compound	case	functional	remark	reaction energy (electronic) [eV]	free energy change of the reaction at 200 °C, 1 bar of each gas [eV]	free energy change of the reaction at 300 °C, 1 bar of each gas [eV]	free energy change of the reaction at 400 °C, 1 bar of each gas [eV]
reaction Ru(cod)(CO)3(g) + 2 CH3OH(g) → Ru(s) + 4 C2H4(g) + 2 HCHO(g) + 3 CO(g)	cod: 1,5-cyclooctadiene	optB88-vdW//rev-vdW-DF2	this method missed its lab check, putting depositions too far uphill	5.85	0.59	-0.37	-1.32
reaction 2 MoOF4(g) + 3/2 SiH4(g) → Mo(s) + MoO2F2(g) + 3/2 SiF4(g) + 3 H2(g)	-	rev-vdW-DF2	this method missed its lab check, putting depositions too far uphill	-5.65	-6.68	-6.88	-7.08
the reaction TaCl5(g) + 9 SiH2I2(g) → TaSi2(s) + 9/2 SiI4(g) + 5/2 SiCl2(g) + 9 H2(g)	-	RPBE//rev-vdW-DF2	this method missed its lab check, putting depositions too far uphill	2.77	-0.27	-0.82	-1.39
the reaction Rh(Me-amd)(CO)2(g) + N2H4(g) → Rh(s) + 4 HCN(g) + 2 CO(g) + 9/2 H2(g)	Me-amd: N,N'-dimethylacetamidinate	optB88-vdW//rev-vdW-DF2	this method missed its lab check, putting depositions too far uphill	6.92	0.00	-1.16	-2.33
reaction 1/2 [IrCl3]2(g) + 3 HCOOH(g) → Ir(s) + 3 CO2(g) + 3/2 H2(g) + 3 HCl(g)	-	RPBE//rev-vdW-DF2	this method missed its lab check, putting depositions too far uphill	-2.18	-5.01	-5.48	-5.95
reaction Ti(CH3CH(CH3)O)4(g) + 3 Al(C2H5)3(g) → Al3Ti(s) + 4 CH3C(CH3)O(g) + 9 C2H4(g) + 13/2 H2(g)	-	optB88-vdW//rev-vdW-DF2	this method missed its lab check, putting depositions too far uphill	14.08	2.06	-0.04	-2.12
deposition of NbSi2(s) from NbI5(g) and 13/4 Si3H8(g), releasing 5/2 SiH2I2(g) and 21/4 SiH4(g)	-	RPBE//rev-vdW-DF2	this method missed its lab check, putting depositions too far uphill	-2.25	-3.96	-4.28	-4.57
the reaction Ru(acac)3(g) + 1/3 Si3H8(g) → RuSi(s) + 17/6 CH3CHO(g) + 37/12 C2H4(g) + 19/6 CO(g)	acac: acetylacetonate	RPBE//rev-vdW-DF2	this method missed its lab check, putting depositions too far uphill	2.50	-4.00	-5.24	-6.47
reaction of gaseous TiCl4 with 8 SiH3Cl(g) to give solid TiSi2, 6 SiCl2(g) and 12 H2(g)	-	optB88-vdW//rev-vdW-DF2	this method missed its lab check, putting depositions too far uphill	8.15	2.27	1.19	0.09
reaction Ta((CH3)3CN)(N(CH3)2)3(g) + 9/2 [AlH(CH3)2]2(g) → Al3Ta(s) + 6 Al(CH3)3(g) + (CH3)3CNH2(g) + 3 CH3NCH2(g) + 5 H2(g)	-	r2SCAN+rVV10//rev-vdW-DF2	this method missed its lab check, putting depositions too far uphill	6.37	-0.79	-2.13	-3.48
reaction NiSi(s) + SiH4(g) → NiSi2(s) + 2 H2(g)	-	optB88-vdW//rev-vdW-DF2	not checked against measurements	-0.08	-0.61	-0.70	-0.80
reaction 4/3 CoAl(s) + CoCp(CO)2(g) → 2/3 Al2O3(s) + 7/3 Co(s) + 23/4 C(s) + 5/4 CH4(g)	-	optB88-vdW//rev-vdW-DF2	this method missed its lab check, putting depositions too far uphill	-8.74	-8.26	-8.15	-8.04